At the SevenNet-l3i5 (machine-learned potential) level, the (11-20) NbPtGe surface (P-6m2) (film 6.5 angstroms in thickness) shows a surface energy of 1.07 J/m2.
According to vdW-DF2, an isolated sheet of TiMnSe4 (C2/m) (number of layers: 1) has a work function of 5.58 eV.